r2SCAN meta-GGA predicts that SrAu5Ga2 intermetallic (Immm) has a bandgap calculated with spin–orbit coupling (SOC) of 0.00 eV.